Calculated properties

Calculations on AlGa2AgBa [I-4m2, No. 119] with r2SCAN yield a CIELAB lightness L* of 79, a colour parameter a* of -3, a CIE b* of 0.00 and a C* of 3. With r²SCAN+U, we obtain for Fe2MgBa2B2P4O18 [P1, No. 1] an average Bader volume of Ba of 24.7 Å3, an average Bader volume of Mg of 4.9 Å3, an average Bader volume of Fe of 11.2 Å3, an average Bader volume of B of 1.6 Å3, an average Bader volume of P of 2.9 Å3 and an average Bader volume of O of 16.3 Å3. With r²SCAN+rVV10, we obtain for In2Te2S [I4_1md, No. 109] a me* in the ab plane of 0.29 m_e and an electron effective mass along c of 0.35 m_e. With HSE06, we obtain for C5H5NO4S [P2_12_12_1, No. 19] a calculated bandgap energy of 5.17 eV. With r2SCAN, we obtain for CuRhLaCa [Amm2, No. 38] a formation energy per atom of -0.43 eV per atom. With r2SCAN, we obtain for MgBiLiO4 [Imma, No. 74] an energy separation between the two highest valence bands of 0.00 eV. Calculations on MoAlBa2O6 [I4/mmm, No. 139] with r²SCAN+U shifted to the HSE06 gap yield a calculated blueshift of the absorption onset from the bandgap of 1.73 eV, a photon energy hν at the 10 per micron onset of direct absorption of 3.20 eV, a direct-transition absorption coefficient α(589 nm) of 0.17 per μm and an ideal solar cell efficiency η (thickness L = 0.5 μm, direct absorption) of 3.5 %. With r2SCAN, we obtain for Cu2PdBa [R3m, No. 160] a plasma frequency ωp of 4.82 eV, a root-mean-square Fermi velocity of 6.68 ×10⁵ m/s, a product of resistivity and mean free path of 15.0 ×10⁻¹⁶ Ω m², a minimum unscreened plasma frequency of 3.11 eV, a largest principal value of ωp of 5.48 eV and a resistivity scaling figure of merit ρλ for the best axis of 12.0 ×10⁻¹⁶ Ω m². Calculations on ordered Ge0.4375Si0.5625 [P1, No. 1] with r2SCAN yield a hole effective mass at 17° from the a axis of 0.27 m_e, a hole eff. mass (18° from [011]) of 0.28 m_e and a hole eff. mass (3° from [01−1]) of 0.29 m_e. Calculations on ordered BaMg2In0.5Ga1.5 [P-4m2, No. 115] with r2SCAN yield an average net Bader charge per Ba atom of 1.17 e, an average net Bader charge per Mg atom of 1.30 e, an average net Bader charge per In atom of -1.38 e and an average net Bader charge per Ga atom of -2.05 e. With r2SCAN, we obtain for PdMg3 [Pnma, No. 62] an average Bader volume of Mg of 8.8 Å3 and an average Bader volume of Pd of 52.9 Å3. With r²SCAN+rVV10, we obtain for Sr2SeBr2 [R-3m] an average Bader volume of Sr of 19.6 Å3, an average Bader volume of Se of 41.8 Å3 and an average Bader volume of Br of 43.7 Å3.